magnesium ditantalate (space group Pbcn, no. 60), magnesium-site aluminum, in the growth regime where the defect forms most readily | r²SCAN with HSE06 band edges (remark: further charges may be stable) | formation energy with Fermi level in mid gap -1.21 eV
lithium dihydrogen phosphite (space group Pna2_1, no. 33), (010) face, H-terminated, with H (out of Li2H2), PO, O, O, H, Li2H (out of Li2H2) and O beneath | DFT-r2SCAN | filled surface states above valence top 0.17 eV | tensile surface stress averaged over directions 0.1 N/m
CaAl4S7 (space group Pmn2_1, no. 31), aluminum antisite on the calcium site, in the growth regime where the defect forms most readily | r²SCAN with HSE06 band edges | formation energy with Fermi level at valence band top (charge +1) -1.32 eV | formation energy with Fermi level at valence band top (charge 0) 0.83 eV | formation energy with Fermi level at valence band top (charge -1) 4.00 eV
InSb2Se3 (space group P-3m1, no. 164), (0001) face, Sb-terminated, with Sb beneath and, on the other side, Se-terminated, with Sb beneath | r²SCAN+rVV10 | mean surface energy 0.16 J/m² | cleavage energy 20.6 meV/Å² | mean tensile surface stress averaged over directions 0.6 N/m
α-quartz silicon(IV) oxide, arsenic hopping between interstitial positions, singly positive | DFT-HSE06 (remark: This record's closed shell isn't the defect's lowest state; In HSE06 the form with 2 unpaired electrons is 0.06 eV lower, and its own barrier is 0.20 eV; The lowest form's or the saddle's largest moves, in the smaller cell and then in HSE06, add up to over 0.8 Å, so HSE06's value is less sure; r2SCAN's value in the smaller cell, where this and the later corrections are taken, differs from the larger cell's by 0.29 eV; In earlier runs, with structures that HSE06 relaxed itself, its barrier was 0.55 eV, so r2SCAN's may not suit this or the later methods; this method missed its lab check) | migration barrier (along [0 0 1]) 0.45 eV
lead zirconate titanate 50/50 (space group P4mm, no. 99), hydrogen interstitial | r²SCAN with HSE06 band edges | emission width at 300 K (hole capture at charge 0) 0.63 eV
α-germanium(II) telluride, tellurium-site fluorine, in the growth regime where the defect forms most readily | r²SCAN+rVV10 with HSE06 band edges | formation energy with Fermi level in mid gap 1.61 eV
SrMn2As2 (space group I4/mmm, no. 139), (001) face, terminated by half a plane of Sr, with As beneath | DFT-r2SCAN (remark: The ionisation energy lies outside the usual range, so it may be wrong) | outer atoms move out from slab middle (Sr) -0.62 Å
LiMg2RuH7 (space group P6_3/mmc, no. 194), magnesium antisite on the ruthenium site, host decomposition products as atomic reservoirs | r²SCAN with HSE06 band edges | formation energy with Fermi level at valence band top (charge +2) -2.58 eV | formation energy with Fermi level at valence band top (charge +1) 0.65 eV | formation energy with Fermi level at valence band top (charge 0) 2.92 eV
Zn2Si2SbAs3 (space group C2, no. 5), (100) face, terminated by half a plane of SbAs, with ZnSi beneath, from the bulk band edges | DFT-HSE06 | electron affinity 4.04 eV
chalcopyrite cadmium silicon diarsenide, cadmium vacancy | r²SCAN with HSE06 band edges (remark: further charges may be stable) | transition level above valence band (-1/-2) 0.20 eV | transition level below conduction band (-1/-2) 1.22 eV
theta-aluminum(III) oxide, nitrogen-vacancy pair (N_O–V_Al) | DFT-HSE06 (remark: N_O–v_Al(+2) can rearrange into a lower defect; N_O–v_Al can rearrange into a lower defect) | net spin moment (charge +2) 0 μB
Yb2O2(CN2) (space group P-3m1), (01-11) surface, ending in O over N, from the bulk band edges | DFT-r2SCAN | electron affinity 5.22 eV
LaBiCu2O2S2 (space group P4mm), O on S's site, site 1b at 0.5 0.5 0.83, in the growth that favours it most | r²SCAN with HSE06 band edges | formation energy with Fermi level in mid gap 1.26 eV
cadmium telluromolybdate (space group P-42_1m, no. 113), molybdenum antisite on the tellurium site | DD-RSH-CAM | transition level above valence band (+2/+1) 2.47 eV | transition level below conduction band (+2/+1) 2.76 eV | transition level above valence band (+1/0) 3.07 eV | transition level below conduction band (+1/0) 2.16 eV | transition level above valence band (0/-1) 3.67 eV | transition level below conduction band (0/-1) 1.56 eV
CaMnF5 (space group C2/c, no. 15), (11-2) face, F-terminated, with F and F beneath, from the bulk band edges | r²SCAN+U | ionization potential 7.47 eV
alpha-gallium(III) fluoride, fluorine-site oxygen | DD-RSH-CAM | transition level above valence band (+1/0) 5.23 eV | transition level below conduction band (+1/0) 6.85 eV | transition level above valence band (0/-1) 8.14 eV | transition level below conduction band (0/-1) 3.94 eV
AgBiF4 (space group P4/mmm), interstitial H | DD-RSH-CAM | transition level above valence band (+1/-1) 4.93 eV | transition level below conduction band (+1/-1) 1.17 eV
La5O2NS4 (space group C2/m, no. 12), oxygen vacancy, Wyckoff position 4i (0.5, 0, 0.09) | r²SCAN with HSE06 band edges (remark: further charges may be stable) | unpaired electrons (charge +2) 0.00 | unpaired electrons (charge +1) 1 | unpaired electrons (charge 0) 0.00
CsTmZnTe3 (space group Cmcm, no. 63), cesium vacancy, in the growth regime where the defect forms most readily | r²SCAN+rVV10 with HSE06 band edges | formation energy with Fermi level at valence band top (charge 0) 1.03 eV | formation energy with Fermi level at valence band top (charge -1) 1.07 eV
wurtzite aluminium nitride (space group P6_3mc, no. 186), boron-beryllium pair (B_Al–Be_Al) | DFT-r2SCAN (remark: the host may rearrange around B_Al–Be_Al(+1)) | binding energy (positive if they attract) (B_Al(+1) + Be_Al(0) → B_Al–Be_Al(+1)) 0.25 eV
KOH (space group P21/c), (11-2) surface, ending in H over O | DFT-r2SCAN | tensile surface stress averaged over directions 0.3 N/m
Hf2ZrPt4Sb4 (space group I-42m, no. 121), antimony vacancy, 4e site (0, 0, 0.27) | DFT-HSE06 | transition level above valence band (+1/0) 0.43 eV | transition level below conduction band (+1/0) 1.04 eV | transition level above valence band (0/-1) 0.64 eV | transition level below conduction band (0/-1) 0.83 eV | transition level above valence band (-1/-2) 1.25 eV | transition level below conduction band (-1/-2) 0.22 eV
Zn3BeTe4 (space group I-42m, no. 121), beryllium vacancy | r²SCAN+rVV10 with HSE06 band edges | unpaired electrons (charge -1) 1 | unpaired electrons (charge -2) 0.00